DFT results

compound & space group & functional & remark & bulk modulus [GPa] \\
\hline
BaIn$_2$ & Fd$\bar{3}$m & PBEsol & - & 39 \\
SnPbAuBr$_7$ & P1 & PET-MAD-S 1.6 (machine-learned potential) & - & 14 \\
Al$_2$Sn$_2$Si$_2$O$_{11}$ & P$\bar{1}$ & r²SCAN+D3(BJ) & - & 40 \\
Tl$_4$InBr$_3$I$_2$ & C2/m & PBEsol & - & 17 \\
Ga$_3$Al$_2$As$_4$Sb & Imm2 & PBEsol & - & 66 \\
Sn2GeSi & Pmm2 & SevenNet-0 (machine-learned potential) & doubtful: it relaxed to a cell whose proportions differ from the given one's by over 8% & 48 \\
TiTaMo$_2$ & Fm$\bar{3}$m & PBEsol & - & 215 \\
CdHg3STe3 & Amm2 & AM05 & - & 41 \\
Sn$_5$SiC$_6$ & Cm & PET-OMat-S (machine-learned potential) & - & 110 \\
In$_4$AlPN$_4$ & Imm2 & PET-MAD-S 1.6 (machine-learned potential) & - & 124 \\
VPtAl$_2$ & P4/mmm & PET-MAD-S 1.6 (machine-learned potential) & - & 174 \\
In$_3$GaTe$_2$S$_2$ & Cm & PET-OMat-S+D3(BJ) (machine-learned potential) & - & 25 \\